Calculated properties

When NiAl (CsCl prototype), Σ5 (310)[001] symmetric tilt GB, Co on Ni site (ground-state solute position, one solute per 0.78 nm² of boundary) is calculated with r2SCAN meta-GGA, the closest Co-Al separation at the solute atom is 2.41 Å, the closest Co-Ni separation at the solute atom is 2.78 Å, the Hirshfeld magnetic moment of the Co solute is 1.16 Bohr magnetons and the Voronoi volume of the Co solute is 11.7 Å³.